First-principles data

compound  symmetry  case  method  remark  result
α-Al2O3  R-3c, no. 167  pair made of a Hf-on-Al substitution and a Hf-on-Al substitution, most stable geometry for each charge state  DD-r2SCAN  the spin is unsure; the supercell may bias an open shell's anisotropy; not checked against measurements  lowest eigenvalue of the elastic dipole tensor in charge state 0 (positive for lattice expansion) 31.2 eV; P_2 (q = 0), elastic dipole tensor eigenvalue with P_1 ≤ P_2 ≤ P_3 (positive for expansion) 38.5 eV; P_1 in the 0 charge state (elastic dipole principal values ordered P_1 ≥ P_2 ≥ P_3, positive for dilatation of the crystal) 50.7 eV
beta-SiC  -  Ta interstitial, at the energy minimum of the migration path  hybrid DFT (HSE06)  not checked against measurements  min eig(P_ij), elastic dipole tensor, q = +4, E_F − E_VBM = 0 (positive for expansion) 24.1 eV; P_2 (principal elastic dipole components ordered P_1 ≤ P_2 ≤ P_3, positive = expansive), q = +4, E_F = E_VBM 24.2 eV; largest principal value of the elastic dipole tensor in charge state +4 with the Fermi level at the VBM (positive for lattice expansion) 25.2 eV
zinc-blende GaAs  F-43m  Ga on As's site next to S on As's site, in its lowest form at each charge  DD-r2SCAN  -  min eig(P_ij), elastic dipole tensor, q = -1, E_F − E_VBM = 0 (positive for expansion) 0.4 eV; P_2 (principal elastic dipole components ordered P_1 ≤ P_2 ≤ P_3, positive = expansive), q = -1, E_F = E_VBM 1.0 eV; largest principal value of the elastic dipole tensor in charge state -1 with the Fermi level at the VBM (positive for lattice expansion) 1.6 eV
HfZrO4  Pc  N on O's site next to Ti on Hf's site, an ordered alloy, in its lowest form at each charge  DFT (r2SCAN)  not checked against measurements  min eig(P_ij), elastic dipole tensor, q = +3, E_F − E_VBM = 0 (positive for expansion) -3.5 eV; P_2 (principal elastic dipole components ordered P_1 ≤ P_2 ≤ P_3, positive = expansive), q = +3, E_F = E_VBM 0.7 eV; largest principal value of the elastic dipole tensor in charge state +3 with the Fermi level at the VBM (positive for lattice expansion) 8.7 eV
monoclinic ZrO2  -  pair made of an O-site vacancy and a Ca-on-Zr substitution, most stable geometry for each charge state  DFT (r2SCAN)  not checked against measurements  lowest eigenvalue of the elastic dipole tensor in charge state 0 (positive for lattice expansion) 5.0 eV; P_2 (q = 0), elastic dipole tensor eigenvalue with P_1 ≤ P_2 ≤ P_3 (positive for expansion) 6.2 eV; P_1 in the 0 charge state (elastic dipole principal values ordered P_1 ≥ P_2 ≥ P_3, positive for dilatation of the crystal) 6.9 eV
β-Ga2O3  C2/m  F on O's site next to Zn on Ga's site, in its lowest form at each charge  hybrid DFT (HSE06)  the supercell may bias an open shell's anisotropy; not checked against measurements  min eig(P_ij), elastic dipole tensor, q = +1, E_F − E_VBM = 0 (positive for expansion) 1.9 eV; P_2 (principal elastic dipole components ordered P_1 ≤ P_2 ≤ P_3, positive = expansive), q = +1, E_F = E_VBM 6.7 eV; largest principal value of the elastic dipole tensor in charge state +1 with the Fermi level at the VBM (positive for lattice expansion) 7.2 eV
monoclinic HfO2  P21/c, no. 14  pair made of a Ti-on-Hf substitution and a Lu-on-Hf substitution, most stable geometry for each charge state  HSEsol  the supercell may bias an open shell's anisotropy; not checked against measurements  lowest eigenvalue of the elastic dipole tensor in charge state 0 (positive for lattice expansion) -4.9 eV; P_2 (q = 0), elastic dipole tensor eigenvalue with P_1 ≤ P_2 ≤ P_3 (positive for expansion) -1.5 eV; P_1 in the 0 charge state (elastic dipole principal values ordered P_1 ≥ P_2 ≥ P_3, positive for dilatation of the crystal) 3.9 eV
c-BN  -  Fe interstitial, at the energy minimum of the migration path  DFT-PBEsol  a rival form or path lies close; not checked against measurements  lowest eigenvalue of the elastic dipole tensor in charge state 0 (positive for lattice expansion) 24.1 eV; P_2 (q = 0), elastic dipole tensor eigenvalue with P_1 ≤ P_2 ≤ P_3 (positive for expansion) 45.7 eV; P_1 in the 0 charge state (elastic dipole principal values ordered P_1 ≥ P_2 ≥ P_3, positive for dilatation of the crystal) 45.7 eV
cubic Y2O3  Ia-3  Al on Y's site next to a vacancy of O, in its lowest form at each charge  DFT (r2SCAN)  not checked against measurements  lowest eigenvalue of the elastic dipole tensor in charge state 0 (positive for lattice expansion) -10.3 eV; P_2 (q = 0), elastic dipole tensor eigenvalue with P_1 ≤ P_2 ≤ P_3 (positive for expansion) -6.8 eV; P_1 in the 0 charge state (elastic dipole principal values ordered P_1 ≥ P_2 ≥ P_3, positive for dilatation of the crystal) -5.8 eV
α-quartz SiO2  P3221  C on Si's site next to a vacancy of Si, in its lowest form at each charge  DFT (r2SCAN)  depends on the cell's size; not checked against measurements  lowest eigenvalue of the elastic dipole tensor in charge state 0 (positive for lattice expansion) -28.8 eV; P_2 (q = 0), elastic dipole tensor eigenvalue with P_1 ≤ P_2 ≤ P_3 (positive for expansion) -5.9 eV; P_1 in the 0 charge state (elastic dipole principal values ordered P_1 ≥ P_2 ≥ P_3, positive for dilatation of the crystal) 13.8 eV